{"formula": "reaction cyclo[CH₂CH₂CH₂CH₂CH]* → cyclo[CH₂CH₂CH₂CHCH]* + H* on Si/Ti-terminated C54-TiSi₂(131) (axes a < b < c)", "xc": "RPBE//rev-vdW-DF2", "barrier height from the adsorbed reactant to the transition state [eV]": 0.55}
{"formula": "zinc-blende GaP", "sg": "F4̄3m, cubic", "case": "Cd–Zn defect pair (Cd_{Ga}–Zn_{Ga}), charge -1, spin 1/2, about Cs symmetry, nucleus: P with 4 Ga at 2.35 to 2.37 Å, 3.73 Å from the atom with the most spin, mean of 2 alike", "xc": "HSE06", "remark": "the isotropic part lacks core polarization", "³¹P isotropic hyperfine interaction a_iso [MHz]": 12.6, "b(³¹P) (A∥ = a + 2b) [MHz]": 11.8}
{"formula": "the reaction Al(EtCp)Cl2* → AlCl2* + (EtCp)* on Al/Ir-terminated IrAl(110)", "xc": "r2SCAN+rVV10//rev-vdW-DF2", "remark": "the same calculation in rev-vdW-DF2 missed its lab check; an adsorbate's ring lies on the surface, and has nearly left its metal", "barrier height from the adsorbed reactant to the transition state [eV]": 0.77}
{"formula": "amorphous In-Ga oxide (In:Ga = 2:1)", "case": "O atom (bonded to 3 In at 2.05 to 2.09 Å), defect-free, quenched sample 3", "xc": "r2SCAN with semicore states", "remark": "such values missed their lab check; a learned potential made the glass", "¹⁷O quadrupole coupling C_Q (eQV_zz/h) [MHz]": 5.54}
{"formula": "wurtzite-structure GaN containing 25 at.% beryllium and 25 at.% zirconium relative to total cations", "case": "zero pressure, single Ga₂₄Be₁₂Zr₁₂N₄₈ SQS realization, uniform (no nucleation or domain walls) switching through the layered hexagonal structure", "xc": "r2SCAN+rVV10", "remark": "this method missed its lab check; real films switch at far lower fields", "intrinsic Ec from the steepest slope of the path (forward) [MV/cm]": 23.6, "Ec (intrinsic, max. path slope, backward) [MV/cm]": 20.2}
{"formula": "w-AlN", "case": "Ca–Ca defect pair (Ca_{Al}–Ca_{Al}), charge -1, spin 1/2, about Cs symmetry, nucleus: N with 4 Al at 1.87 to 1.91 Å, 2.83 Å from the atom with the most spin, mean of 2 alike", "xc": "r2SCAN on HSE06 geometries", "remark": "in a test radical the isotropic part was over 25% off the all-electron value", "isotropic ¹⁴N hfcc [MHz]": 4.78, "¹⁴N anisotropic hyperfine constant b (A∥ = a + 2b) [MHz]": 2.88}
{"formula": "substitution step from [Ge(OH)₅]⁻ to [Ge(C₆H₄NO₂)(OH)₄]⁻ in water (C₆H₅NO₂ consumed, H₂O released)", "case": "ligand, in any protonation state: picolinate", "xc": "PBE0-D3(BJ)/SMD//B3LYP-D4 with 12 explicit outer waters", "remark": "not checked against measurements, and ωB97M-V/SMD's mean absolute error on binding constants is 2.5 log units", "log_10 K (25 °C)": 5.9}
{"formula": "amorphous In-Ga-Zn oxide (In:Ga:Zn = 1:3:6)", "case": "In atom (with a share of the trapped electrons; neighbours O at 2.14, 2.16 and 2.26 Å; nearest metal Zn at 2.56 Å; 3.63 Å from the defect) at interstitial H (charge -1; as a hydroxyl; nearest metals Zn at 2.3 Å, Zn at 2.4 Å, Ga at 2.6 Å, Zn at 2.6 Å and In at 3.0 Å)", "xc": "r2SCAN ΔSCF", "remark": "not checked against measurements; a learned potential made the glass; metals trap two of the electrons, and in HSE06 such forms are almost never as stable as charge +1; includes a lasting rearrangement of the glass; without the cell's charged background, about 0.2 eV higher per unit of positive charge", "In 3d binding energy relative to the average for indium in the defect-free film [eV]": -0.11}
{"formula": "4H-SiC", "sg": "P63mc", "case": "F on C's site next to a vacancy of Si, 4H polytype, charge -3, on the Si site with 4 C at 1.88 to 1.89 Å and the C site with 4 Si at 1.88 to 1.90 Å", "xc": "r²SCAN", "remark": "such values missed their lab check; the frozen core may make Si's shifts 10 to 20% too large", "defect-induced change in the 2p binding energy of one silicon atom 2.4 Å from the center of the defect (initial-state model, relative to the perfect crystal) [eV]": -0.39, "defect-induced change in the 2p binding energy of one silicon atom 2.6 Å from the center of the defect (initial-state model, relative to the perfect crystal) [eV]": -0.78, "defect-induced change in the 2p binding energy of one silicon atom 2.7 Å from the center of the defect (initial-state model, relative to the perfect crystal) [eV]": -0.93, "defect-induced change in the 2p binding energy of one silicon atom 2.8 Å from the center of the defect (initial-state model, relative to the perfect crystal) [eV]": -1.52, "defect-induced change in the 2p binding energy of one silicon atom 2.9 Å from the center of the defect (initial-state model, relative to the perfect crystal) [eV]": -1.44, "initial-state Si 2p core-level binding-energy shift relative to the perfect crystal (single atom 3.1 Å from the defect center, lower value of the 2 inequivalent sites at that distance) [eV]": -1.59}
{"formula": "Ru", "sg": "P63/mmc", "case": "C-Cl pair (interstitial C and Cl off-centre on a vacant Ru site), 96-site supercell, 3.51 Å apart, sharing no host neighbours, C beside 6 Ru, Cl beside 3 Ru", "xc": "PBEsol on rescaled r2SCAN geometries", "remark": "not checked against measurements; may include binding to the vacancy beside Cl; the interaction reaches far, so further shells and periodic images may matter", "binding energy Eb (positive values indicate an attractive interaction) [eV]": 0.238}
{"formula": "antipolar Pbca phase of ZrO₂", "case": "epitaxially strained to the (101) plane of the polar phase at +2% biaxial strain, in its own lowest-energy orientation", "xc": "r²SCAN", "remark": "not checked against measurements", "ΔE vs. polar Pca21 film [meV per formula unit]": 0.1}
{"formula": "gaseous trichloro(methyl)silane (SiMeCl3)", "case": "C atom (bonded to 3 H and Si), isolated, in vacuum", "xc": "CCSD(T) with a fixed core hole on r2SCAN+rVV10 geometries", "XPS chemical shift of C 1s vs. C bonded to 4 H in CH₄(g) [eV]": 0.01}
{"formula": "zinc-blende GaAs", "sg": "F-43m", "case": "Sb on Ga's site, net spin 1 μB at charge +1 and 0 μB at charge 0", "xc": "HISS", "remark": "this method missed its lab check", "charge-state transition level (+1/0) referenced to the VBM [eV]": 1.35, "charge-state transition level (+1/0) under the CBM [eV]": 0.37}
{"formula": "cubic BN", "sg": "F4̄3m, cubic", "case": "cleavage on the (111) plane, cleaved between atomic layers 1.56 Å apart, one surface B-terminated and the other N-terminated", "xc": "r²SCAN", "remark": "not checked against measurements; the slab has begun to turn into another phase; may depend on the slab's thickness", "sum of the unrelaxed surface energies of the two cleavage faces (γ1 + γ2) [J/m^2]": 13.17, "rigid separation energy per cut bond [eV]": 4.64}
{"formula": "amorphous In-Ga oxide (In:Ga = 1:2)", "case": "O atom (neighbours In at 2.04 Å (which has 4 O), In at 2.11 Å (4 O), In at 2.24 Å (6 O); 3.38 Å from the defect) at an O vacancy holding one H (charge 0; as H on metal; the missing O was bonded to 1 In and 2 Ga; nearest metals Ga at 1.8 Å, In at 2.2 Å, Ga at 2.3 Å, Ga at 3.3 Å and Ga at 3.7 Å)", "xc": "HSE06 on r2SCAN geometries", "remark": "not checked against measurements; a learned potential made the glass; this form is never the stable one in HSE06", "¹⁷O a_iso [MHz]": -71.0, "principal ¹⁷O HFCC (smallest in magnitude) [MHz]": -53.0, "intermediate-magnitude ¹⁷O A-tensor principal component [MHz]": -53.0, "largest-magnitude principal value of the ¹⁷O hyperfine tensor [MHz]": -108}
{"formula": "TS of water-induced Sn–O bond cleavage in Sn(OH)F₂–OSn(OH)₃, a SnO₂ cluster model, in aqueous solution", "case": "3 further explicit waters, in pure water, hydrolysis; at this point: Sn-O breaks", "xc": "ωB97M-V/SMD//B3LYP-D4", "Sn-O WBO (bond to leaving group)": 0.05, "net atomic charge of the tin centre from intrinsic atomic orbitals [e]": 2.03, "IAO atomic charge on the departing O atom [e]": -0.89}